Computed values

At the rev-vdW-DF2 level, Al(C2H5)3 adsorbed on Al/Sc-terminated Al3Sc(111) precovered with 5.2 I per nm² (1.16 nm² cell) (remark: this method missed its lab check on clean surfaces) shows an adsorption energy E$_{ads}$ (negative = bound) of -0.72 eV.

At the LC-ωPBE-D3(BJ)/SMD//B3LYP-D4 with no outer waters level, the proton-coupled electron transfer [TiOF(H$_{2}$O)$_{4}$]⁺ + e⁻ + H⁺ → [TiF(OH)(H$_{2}$O)$_{4}$]⁺ in water (remark: the same calculation in ωB97M-V/SMD missed its lab check; the method's mean absolute error on like measurements is 0.44 V) shows a standard redox potential (vs. SHE) of 0.18 V.

At the r2SCAN+rVV10 on rescaled rev-vdW-DF2 geometries level, O out-diffusion at the Al/Ni-terminated NiAl(110) surface (weakest-bound O_ads of 4 per cell (5.7 atoms nm⁻²), starting 2.15–4.3 Å below the surface and ending in the first 2.15 Å below it, both at minimum-energy sites, coadsorbates staying on the surface) (remark: not checked against measurements; not the effective barrier, as the route passes a lower minimum that would trap the atom) shows an energy of the saddle point relative to the starting site, without zero-point energy of 0.24 eV.

At the HSE06-D3//r2SCAN+rVV10 level, GaMe3 adsorbed on bare monoclinic ZrO2(001) (molecular adsorbate, areal density 0.93 nm⁻²) (remark: not checked against measurements; the surface is metastable, as it has a lower form) shows an adsorption energy (negative if bound) of -1.72 eV.

According to HSE06 ΔSCF on r2SCAN+rVV10 geometries, a C atom (in C8H23N2Si; bonded to 3 H and C; one of 4 alike) of reacted SiH2(NEt2)2 (turned into C8H23N2Si (with H from the slab, on Ga and O)) on amorphous InGaZnO4 with 6.9 OH per nm² (coverage 0.43 per nm²) (remark: not checked against measurements; one small patch, and a learned potential made the glass; the surface is metastable, as it has a lower form; other products may be lower) has a ΔBE(C 1s) relative to the C bonded to 3 H and C in gaseous bis(diethylamino)silane of -0.32 eV.

At the HSE level, Nb$_{Ga}$ in gallium nitride (charge state 0, S = 1, approximately C_3v symmetry) shows a total gallium spin population of 0.17 electrons, a total nitrogen spin population of 0.32 electrons and a total niobium spin population of 1.51 electrons.

At the r2SCAN+rVV10 level, an α-In2Se3-type monolayer of In2O3 (relaxed from a polar start, fourfold metal below and sixfold above) (remark: the polar form has no barrier to reversal; another form is lower than the polar one) shows an a of 3.377 Å.

At the transition-state theory with Eckart tunneling on r2SCAN-D4//ωB97X-D3(BJ) level, the vapor-phase conversion of Al(CH$_{3}$)$_{2}$Cl and BCl$_{3}$ into Al(CH$_{3}$)Cl$_{2}$ and BCl$_{2}$CH$_{3}$ by exchange of ligands (remark: not checked against measurements) shows a decadic logarithm of the reaction rate constant in cm³ per molecule per second at 100 °C in the high-pressure limit of -16.4, a decadic logarithm of the reaction rate constant in cm³ per molecule per second at 200 °C in the high-pressure limit of -16.1, a decadic logarithm of the reaction rate constant in cm³ per molecule per second at 300 °C in the high-pressure limit of -15.9 and a decadic logarithm of the reaction rate constant in cm³ per molecule per second at 400 °C in the high-pressure limit of -15.7.

At the RPBE on r2SCAN+rVV10 geometries level, (001)-oriented polar orthorhombic ZrO$_{2}$ (space group Pca2_1) between short-circuited titanium-terminated TiN(111) electrodes (8 cation planes thick, rock-salt TiN strained to fit the film, abrupt single-domain model, polarization counted from cubic fluorite, with 1 O removed for each outermost cation at its top interface, polarized away from the top interface) (remark: not checked against measurements; a band edge is near the Fermi level in r2SCAN+rVV10, so carriers may spill into the film; electrons in the film probably pin an interface's barrier; a band edge is near the Fermi level in r2SCAN+rVV10, so carriers may spill into the film in the reference capacitor; electrons in the film probably pin an interface's barrier in the reference capacitor) shows an n-type Schottky barrier shift at the top interface with respect to the stoichiometric case of 0.25 eV.

At the transition-state theory on r2SCAN+rVV10 level, a single Zn adatom on uncoated GaAs(110) (remark: this method missed its lab check on barriers; a lower route may have been missed) shows a jump rate per path in the next-easiest direction after the easiest at 25 °C of 0.064 s⁻¹, a jump rate per path in the next-easiest direction after the easiest at 100 °C of 55 s⁻¹, a jump rate per path in the next-easiest direction after the easiest at 250 °C of 120000 s⁻¹ and a jump rate per path in the next-easiest direction after the easiest at 400 °C of 8.9e+06 s⁻¹.

According to r²SCAN, a Ga atom (bonded to 5 O at 1.88 to 1.99 Å) in amorphous In-Ga-Zn oxide (In:Ga:Zn = 3:2:1) (defect-free, quenched sample 4) (remark: such values missed their lab check; a learned potential made the glass) has a nuclear quadrupole coupling constant C_Q of ⁷¹Ga of 24.6 MHz and an electric field gradient asymmetry parameter of 0.04.

According to optB88-vdW on rev-vdW-DF2 geometries, an ordered monolayer of the carboxylic acid C7H5F9O2 (R-COOH → RCOO* + ½ H2, R = 1H,1H,2H,2H-perfluorohexyl) on bare Ni(111) (3.21 molecules per nm², 1 per cell) (remark: this kind of calculation missed its lab check; such changes were mostly too negative; noisy by about 0.05 eV) has a work function shift ΔΦ on coating of 0.62 eV.

According to LAK on r2SCAN geometries, an O atom (bonded to 2 In and 2 Zn; 3.52 Å from the defect) at interstitial H (charge +1; as a hydroxyl; nearest metals Zn at 2.2 Å, Zn at 2.5 Å, In at 2.7 Å, In at 2.8 Å and Zn at 2.8 Å) in amorphous In-Zn oxide (In:Zn = 1:3) (remark: such values missed their lab check; a learned potential made the glass) has an electric quadrupole coupling constant C_Q of the O-17 nucleus of -3.75 MHz.

According to HSE, a nearest-neighbor C$_{O}$–Ti$_{Hf}$ pair in ferroelectric orthorhombic hafnium oxide (charge +1, spin 1/2, on the O site with 3 Hf at a mean 2.10 Å, about C1 symmetry, nucleus: O with 3 Hf at 2.12 to 2.22 Å and 1 Ti at 2.19 Å, 2.91 Å from the atom with the most spin) (remark: this charge is never the stable one; the electron may be partly the host's own) has an oxygen-17 hyperfine interaction tensor eigenvalue closest to zero of -5.17 MHz, a ¹⁷O A-tensor eigenvalue of intermediate magnitude of -5.31 MHz, a ¹⁷O HFC principal value A$_{ii}$ (greatest in magnitude) of -11.7 MHz and a core-polarization contribution to the ¹⁷O isotropic hyperfine coupling constant of 1.35 MHz.

According to PBE0-D3(BJ)//ωB97X-D3(BJ), the reactant adduct in the vapor-phase protolysis step Ti(CH$_{3}$O)$_{3}$I + CH$_{3}$OH → Ti(CH$_{3}$O)$_{4}$ + HI (S = 0) (remark: not checked against measurements) has an enthalpy change from the free reactants at 298 K of -41.3 kJ mol⁻¹.

At the rev-vdW-DF2 level, the surface reaction SiH$_{3}$Cl_ad → SiH$_{2}$Cl_ad + H_ad on Si-terminated Mo$_{3}$Si(110) in the presence of 8.9 coadsorbed Cl per nm² (surface cell area 1.35 nm²) (remark: not checked against measurements) shows a reaction energy with each species adsorbed separately of 0.68 eV.